Simulation summary

At the PBEsol level, titanium at the scandium position (Ti_Sc) in AlScO3 (R32) (1 out of 8) shows a substitution energy of 1.83 eV. According to r2SCAN, the (0001) surface of GdCl3 (P63/m) (8.1 Å film) (remark: doubtful: it includes the strain energy of another functional's geometry) has a surface energy of 0.11 J/m2. According to PBE+D4, a neutral missing tellurium atom (v_Te) (site 3 of 5) in Bi2Sb2Te5Se (P1) (30 atoms per supercell, pure elements as reference) (remark: doubtful: it includes the strain energy of another functional's geometry) has a defect formation energy of 1.74 eV. According to PBE, Al4PAs2Sb (Pmm2) has a density of 3.503 g/cm³, a mean distance to the nearest neighbour of 2.464 Å, a lattice constant a of 4.100 Å, a lattice constant b of 8.219 Å, a lattice constant c of 5.775 Å and a mean distance from Al to its 4 nearest neighbours of 2.513 Å. According to PBE0@PBE, the (11-20) surface of YAlN2 (P3m1) (8.6 Å film) has a calculated band gap of 3.54 eV. At the r2SCAN level, Al3Ga2P5 (Cm) shows a lattice constant a of 12.81 Å, a lattice constant b of 3.866 Å, a lattice constant c of 9.461 Å and a β of the conventional cell of 119.5 °. At the rev-vdW-DF2 level, an atomically thin sheet of FePS3 (C2/m) (2-layer-thick film) shows a cleavage energy of 0.33 J/m2. According to PBEsol, the (110) surface of alpha-CsCl (23.0 Å thick film) has a surface energy of 0.17 J/m2.